Simulation summary

DFT (r2SCAN) predicts that Nb7Cu [R-3m] has a formation energy of 0.09 eV per atom.

DFT-PBE predicts that ordered EuBr$_{0.5}$Cl$_{1.5}$ [Pmn2$_{1}$] has a formation energy of -2.32 eV per atom.